Simulation summary

[r2SCAN+U] Mn2FeCl6 in Pbcn: maximum altermagnetic splitting ΔE_max = 0.05 eV, average altermagnetic spin splitting = 0.005 eV, energy of the lowest non-altermagnetic order relative to the lowest altermagnetic order = 9.3 meV per magnetic atom
[r²SCAN] rhombohedral barium hexafluorohafnate (BaHfF₆) in R3̄: calculated band gap = 8.20 eV